Calculated properties

Task: estimate the optB88-vdW//r²SCAN+rVV10 result for the reaction O-H* + InCp → O-In* + CpH (InCp = (cyclopentadienyl)indium) on amorphous HfO2 with 6.7 OH per nm² (1.19 nm² cell) (remark: not checked against measurements; one patch of a glass that a learned potential made).
Answer: reaction energy from the separated reactants to the adsorbed products -0.73 eV, reaction energy including product desorption, relative to the separated reactants -0.25 eV and product desorption energy 0.49 eV